gas-phase dissociation GaMe3(C2H4) → GaMe2(C2H4) + CH3 by r²SCAN-D4//ωB97X-D3(BJ) (remark: not checked against measurements) -> BDE at 0 K 2.37 eV